Simulation summary

With rev-vdW-DF2//r2SCAN+rVV10, we obtain for tetrakis(dimethylamido)titanium adsorbed on a full inhibitor layer of bis(dimethylamino)dimethylsilane (bound by SiMe2(NMe2)2 → SiC6H17N2* + ½ H2; 1.9 per nm²), less one molecule per cell, on bare Ru(0001) surface (1.57 nm² surface unit cell) (remark: not checked against measurements; it binds more strongly between the inhibitors) a molecular ΔE_ads (negative for binding) of -1.00 eV.